Computed values

bare monoclinic ZrO2(-111), F atom (in F3S; bonded to S, and to Zr of the surface; F-S 1.81 Å, F-surface Zr 2.29 Å) of reacted SF4 (split into F3S (on O and Zr) and F (on Zr)), coverage 0.75 per nm² by PBEsol ΔSCF on r2SCAN+rVV10 geometries (remark: not checked against measurements; other products may be lower) => F 1s BE shift from the 4-atom average of F bonded to S in gas-phase SF$_{4}$ -3.02 eV
amorphous ternary oxide containing gallium and zinc in a mole ratio of 2 to 1, O atom (of those within 4 Å) whose 1s level changes most at an O vacancy holding one H (charge -1; with two electrons trapped on metals) by r²SCAN (remark: such values missed their lab check; a learned potential made the glass; some sites may ionize in a larger cell; some sites include a lasting rearrangement of the glass) => site-averaged ¹⁷O quadrupolar coupling magnitude abs(C_Q) over 7 sites bonded to 3 Ga 5.24 MHz, site-averaged magnitude of C_Q for ¹⁷O coordinated to 1 Ga and 2 Zn (4 sites) 4.47 MHz
Si(110):H (1 H per top Si), etch step (*Si)(*SiH)2Si• + BCl3(g) → (*Si)(*SiH)2SiCl + BCl2(g) (the dangling bond taking Cl from BCl3), 1.25 nm² cell by HSE06-D3(BJ)//r2SCAN+rVV10 with a CCSD(T) cluster correction (remark: not checked against measurements) => reactant adsorption energy (negative if bound) -0.33 eV, reaction energy from separated reactants to separated products 0.86 eV, ΔE (separated reactants → adsorbed products) 0.60 eV, desorption energy of the gas-phase product 0.26 eV
monoclinic HfO2(001) between TaC(001) electrodes, C atom (bonded to 6 Ta at 2.18 to 2.24 Å; 3.1 Å from the defect's centre; 2.2 Å into the electrode from the electrode's outer plane) at a C vacancy (4.4 Å into the electrode from the electrode's outer plane) in a stack by LAK ΔSCF on r2SCAN geometries (remark: atoms' shifts narrowly missed their lab check; one small model of the interface; the stack has a lower, rebuilt form) => C 1s XPS peak position in binding energy (E$_{F}$ = 0, calibrated to one measured peak) 283.34 eV, C 1s binding energy shift with respect to the average peak position within the electrode without the defect 0.31 eV
chd* → cyclo[CH$_{2}$CHCHCHCHCH]* + H* on Rh(111) with 3.0 CH$_{2}$CHCH$_{2}$ nm⁻² preadsorbed, 1.01 nm² cell, chd: 1,3-cyclohexadiene by harmonic transition-state theory on rev-vdW-DF2 (remark: this method missed its lab check on clean surfaces' barriers; the barrier may be too high, as the path starts above the reactants' lowest state; the layer rearranges into a higher form than its reference, and a lower one may exist; any barrier to entering the layer is left out; may be too fast, as any rise to the separated fragments isn't counted) => log10 of the unblocked reaction probability per gas-surface encounter at 300 °C (no blocking by the layer) 0.0
Al$_{3}$Hf (I4/mmm), freestanding NW (wire axis ∥ [001], D = 0.77 nm), D022 structure, 24 atoms per repeat, as Al18Hf6 by r²SCAN (remark: partly reconstructed from the ideal cut; magnetic here, unlike the bulk, perhaps spuriously; functionals differ widely on its moments; its moments gain little, and may vanish with more k-points) => DOS at E$_{F}$ 0.418 states/(eV atom)
OH on an otherwise clean Nb(110) surface, coverage 0.81 per nm², intact by RPBE (remark: the same calculation in r2SCAN+rVV10 missed its lab check) => E$_{ads}$ (negative for stable adsorption) -4.47 eV
amorphous In-Zn oxide (In:Zn = 5:1), O atom (bonded to 4 In at 2.10 to 2.28 Å), defect-free, quenched sample 6 by r2SCAN with semicore states (remark: such values missed their lab check; a learned potential made the glass) => nuclear quadrupole coupling constant C_Q of ¹⁷O 3.86 MHz
the gas-phase addition RuOF4 + SiH4 → RuH(SiH3O)F4 by r2SCAN-D4//ωB97X-D3(BJ) (remark: not checked against measurements; spin-contaminated; a species has a lower, rearranged form) => 298 K reaction enthalpy 26.6 kJ mol⁻¹
amorphous In-Ga-Zn-O (In:Ga:Zn = 1:2:1), In atom (bonded to 5 O; 2.76 Å from the defect) at interstitial H (charge -1; as a hydroxyl; nearest metals Zn at 2.3 Å, Ga at 2.6 Å, In at 2.7 Å, In at 2.7 Å and In at 2.8 Å) by r²SCAN (remark: not checked against measurements; a learned potential made the glass; metals trap two of the electrons, and in HSE06 such forms are almost never as stable as charge +1; includes a lasting rearrangement of the glass; without the cell's charged background, about 0.2 eV higher per unit of positive charge; with the core hole its sign may differ) => In 1s BE shift (initial state only) vs. mean In BE of the defect-free film -0.27 eV, initial-state In 1s core-level binding energy shift relative to the same atom in the defect-free structure -0.41 eV
gaseous SnMe3F, name: fluorotrimethyltin by binary-encounter-Bethe (BEB) theory on G0W0 levels//ωB97X-D3(BJ) (remark: not checked against measurements) => 100 eV total electron ionisation (EI) cross-section 14.0 Å², 200 eV total electron ionisation (EI) cross-section 11.1 Å², 500 eV total electron ionisation (EI) cross-section 6.54 Å², 1000 eV total electron ionisation (EI) cross-section 3.97 Å²
Si vacancy with added 3 H near the interface of pseudomorphic Si0.5Ge0.5 on Si(001), 3.4 Å into the Si from interface 1 by r²SCAN (remark: one site in one model; the same calculation in HSE06 missed its lab check) => 0/-1 CTL relative to the Si$_{0.5}$Ge$_{0.5}$ VBM 0.24 eV
binding of C$_{4}$H$_{4}$O$_{6}$²⁻ to [Ti(H$_{2}$O)$_{6}$]³⁺ in water to give [Ti(C$_{4}$H$_{4}$O$_{6}$)(H$_{2}$O)$_{4}$]⁺ and 2 H$_{2}$O, ligand, in any protonation state: L-tartrate by PBE0-D3(BJ)/SMD//B3LYP-D4 with 12 explicit outer waters (remark: the same calculation in ωB97M-V/SMD missed its lab check; the method's mean absolute error on like measurements is 3.3 log units) => log10 K$_{assoc}$ at T = 25 °C 10.1
α-quartz SiO$_{2}$ (P3$_{2}$21), Cu$_{i}$–Ga$_{Si}$ pair, charge +1, spin 1/2, about C1 symmetry, nucleus: Ga with 4 O at 1.74 to 1.91 Å, part of the defect, 2.8 Å from the atom with the most spin by HSE06 (remark: the sign means little, as η is near 1) => nuclear quadrupole coupling constant (NQCC) of gallium-69 49.2 MHz, η$_{Q}$ 0.97
ordered AlSb$_{0.75}$As$_{0.25}$ (P$\bar{4}$3m), Cu$_{Al}$, an ordered alloy by HSE06 => distance between Cu and its nearest neighbor As in the 0 charge state 2.38 angstrom, distance of the Cu atom from the lattice site, charge 0 0.16 angstrom, distance between Cu and its nearest neighbor As in the -1 charge state 2.41 angstrom, distance of the Cu atom from the lattice site, charge -1 0.10 angstrom, distance between Cu and its nearest neighbor As in the -2 charge state 2.41 angstrom, distance of the Cu atom from the lattice site, charge -2 0.06 angstrom
bare W(110), surface W atom (bonded to 10 W, and to C and Al of the adsorbate; 0.1 Å above the adsorbate-free surface's top heavy atom; one of 2 alike) beside intact adsorbed AlMe3, coverage 0.88 per nm² by RPBE ΔSCF on r2SCAN+rVV10 geometries (remark: its lab check passed, but had no case like this; at best metastable, as a reacted form is lower) => BE(W 4f7/2) relative to the Fermi edge with single-line experimental calibration 31.24 eV, ΔE$_{B}$(W 4f7/2) relative to the substrate line -0.15 eV
beta-Si$_{3}$N$_{4}$ (P6$_{3}$/m), Si$_{N}$–B$_{Si}$ pair, charge +1, spin 1/2, on the N site with 3 Si at a mean 1.73 Å, about C1 symmetry, nucleus: Si with 4 N at 1.71 to 1.86 Å, 2.83 Å from the atom with the most spin by PBEsol on HSE06 geometries (remark: the isotropic part lacks core polarization) => isotropic ²⁹Si hyperfine parameter A$_{iso}$ -19.4 MHz, ²⁹Si anisotropic hyperfine parameter b (with A∥ = a + 2b) -1.32 MHz
cubic Y$_{2}$O$_{3}$ (Ia$\bar{3}$), Zr$_{Y}$–Si$_{Y}$ pair, charge +1, spin 1/2, on the Y site with 6 O at a mean 2.28 Å and the Y site with 6 O at a mean 2.28 Å, about C1 symmetry, nucleus: Zr with 6 O at 2.05 to 2.76 Å, part of the defect and with the most spin by HSE06 (remark: this charge is never the stable one) => net spin within the atom's Voronoi cell 0.453 electrons, site-projected net spin of s character (PAW sphere) 0.047 electrons, p contribution to the site's PAW-sphere spin magnetisation 0.004 electrons, d-orbital spin population in the atom's PAW sphere 0.226 electrons, f-electron spin density integrated over the atomic PAW sphere 0.001 electrons
second intermediate in the aqueous cleavage of the Ti-O bond of Ti(OSiH3)2(OH)-OSiH3 (a cluster model of a silicate of Ti) by H3PO4, 3 further explicit waters, etchant at 1 mol/L, a path on which the metal first binds the new group; at this point: with the bond whole and a new group other than water on the metal by ωB97M-V/SMD//B3LYP-D4 => WBI of the Ti–O bond to the leaving group 0.29, IAO charge on the central Ti atom 1.47 e, intrinsic atomic orbital (IAO) charge of the departing oxygen -0.86 e
the gas-phase dissociative electron attachment e⁻ + LaCl2(OSiMe3) → LaCl2 + OSiMe3⁻ by B2GP-PLYP-D3(BJ)//ωB97X-D3(BJ) (remark: not checked against measurements) => reaction threshold energy from thermochemistry at 0 K 2.82 eV
MFM capacitor at V = 0 (film: Pca21 Hf$_{0.5}$Zr$_{0.5}$O$_{2}$ (001), both electrodes: TiN (111) with Ti termination), 8 cation planes thick, ordered alloy, rock-salt TiN strained to fit the film, abrupt single-domain model, polarization counted from cubic fluorite, polarized from bottom to top, with one added H atom between cation planes 3 and 4 from the bottom, one per 79 Å², neutral cell by PBEsol on r2SCAN+rVV10 geometries (remark: not checked against measurements; the film became distorted at an interface) => uncorrected E$_{form}$ of the added H (reference H$_{2}$, 0 K) 1.72 eV
amorphous ternary oxide containing gallium and zinc in a mole ratio of 1 to 5, O atom (bonded to 1 Ga and 3 Zn; 3.72 Å from the defect) at interstitial H (charge -1; as a hydroxyl; nearest metals Zn at 2.5 Å, Zn at 2.5 Å, Zn at 3.3 Å, Zn at 3.4 Å and Zn at 3.6 Å) by r²SCAN (remark: such values missed their lab check; a learned potential made the glass; it may ionize in a larger cell; metals trap two of the electrons, and in HSE06 such forms are almost never as stable as charge +1) => nuclear quadrupole coupling constant C_Q of ¹⁷O 2.17 MHz, asymmetry parameter η of the electric field gradient tensor 0.88
IrAl (Pm$\bar{3}$m), Si diffusing by the vacancy mechanism, on Ir's site, paired with a vacancy of Ir by RPBE on r2SCAN geometries (remark: the same calculation in r2SCAN missed its lab check; an upper bound) => Q at fixed vacancy concentration 3.39 eV
zinc-blende GaP, O$_{P}$–Mg$_{Ga}$ pair, charge 0, C3v symmetry, local vibrational mode: the highest of 2, shared by the defect's Mg and O by RPBE at r2SCAN's lattice (remark: the cell may be too small; may lie within the host's longitudinal optical band) => harmonic frequency calculated in the 64-atom host supercell with one k-point 423 cm^-1
interstitial O near the interfaces of the Hf$_{0.5}$Zr$_{0.5}$O$_{2}$/SiO$_{2}$ stack on Si(001), 0.9 Å into the amorphous SiO2 from interface 1, the upper (001) face of Si against SiO2, bonded to 2 Si at charge +1, bonded to 2 Si at charge -2 by HISS (remark: one site in one model; its rebonding leaves an atom further out short of a bond; the defect moves or rebonds away from this site; not converged with the cell's size; the same calculation in HSE06 missed its lab check) => spacing of the (q/q−1) and (q+1/q) charge transition levels, U_eff = ε(q/q−1) − ε(q+1/q), at q = 0 0.63 eV
otherwise H-terminated diamond (110) surface, reaction B(CH3)3(g) → B(CH3)2* + CH3* (dissociative adsorption) at two bonded surface atoms (bare C and bare C), 1.07 nm² cell by r2SCAN+rVV10 (remark: this method missed its lab check on barriers; a higher saddle may lie on the way) => barrier height referenced to the adsorbed state 1.29 eV, ΔE$_{TS}$ with reactants at infinite separation as reference 0.86 eV, reverse activation barrier E$_{a}$(rev) 1.55 eV, overall barrier height, largest energy difference between any state and a later, higher one 1.29 eV
amorphous In-Ga-Zn-O (In:Ga:Zn = 5:1:6), Ga atom (bonded to 4 O at 1.81 to 1.88 Å), defect-free, quenched sample 6 by r2SCAN with semicore states (remark: such values missed their lab check; a learned potential made the glass) => C_Q (e²qQ/h) of ⁷¹Ga 11.3 MHz
beta-Ga$_{2}$O$_{3}$, Sn$_{Ga}$–C$_{O}$ pair, charge +1, on the O site with 3 Ga at 1.84 to 1.94 Å and the Ga site with 6 O at 1.94 to 2.07 Å by r²SCAN => atoms-in-molecules (AIM) charge of one oxygen atom 2.1 Å from the defect's center -1.15 e, mean Bader charge on 2 O atoms at 2.3 Å from the defect centre -1.31 e, mean Bader charge on 2 Ga atoms at 2.5 Å from the defect centre 1.73 e, mean Bader charge on 2 O atoms at 2.5 Å from the defect centre -1.29 e, mean Bader charge on 2 Ga atoms at 3.0 Å from the defect centre 1.89 e, atoms-in-molecules (AIM) charge of one oxygen atom 3.0 Å from the defect's center -1.30 e
gaseous MoO2Cl(NEt2), name: chloro(diethylamido)dioxomolybdenum by binary-encounter-Bethe (BEB) theory on G0W0 levels//ωB97X-D3(BJ) (remark: not checked against measurements) => Maxwell-averaged electron ionisation rate coefficient ⟨σv⟩ at T$_{e}$ = 2 eV 3.8e-16 m³/s, Maxwell-averaged electron ionisation rate coefficient ⟨σv⟩ at T$_{e}$ = 3 eV 3.6e-15 m³/s, Maxwell-averaged electron ionisation rate coefficient ⟨σv⟩ at T$_{e}$ = 5 eV 2.7e-14 m³/s, Maxwell-averaged electron ionisation rate coefficient ⟨σv⟩ at T$_{e}$ = 10 eV 1.5e-13 m³/s
a shorted capacitor of wurtzite ZnO (0001) between N-ended WN(0001) electrodes, 8 cation planes thick, NiAs-type WN strained to fit the film, abrupt single-domain model by r2SCAN+rVV10 (remark: not checked against measurements) => mean cation–anion relative polar displacement along the plane normal in the bulk 0.63 angstrom
zinc-blende GaAs (F-43m), Gd on Ga's site, neutral by PBEsol (partly with r2SCAN force constants) + T-matrix (remark: not checked against measurements; from a small supercell, whose images affect the defect strongly) => lowest resonance frequency of phonon scattering from scattering phase shifts, sharp and broad resonances alike 1.1 THz
interface model of orthorhombic Hf$_{0.5}$Zr$_{0.5}$O$_{2}$(100) on a-SiO$_{2}$, Zr atom (bonded to 1 N at 1.95 Å and 6 O at 2.12 to 2.37 Å; bonded to the added N; 1.5 Å into the orthorhombic Hf0.5Zr0.5O2 from the interface) at an O vacancy with added N (charge -1; 0.8 Å into the orthorhombic Hf0.5Zr0.5O2 from the interface) in a stack by r2SCAN ΔSCF on HSE06 geometries (remark: atoms' shifts narrowly missed their lab check; one small model of the interface; the alloy is an ordered stand-in) => Zr 3d CLS referenced to the mean line inside the orthorhombic Hf$_{0.5}$Zr$_{0.5}$O$_{2}$ without the defect -1.33 eV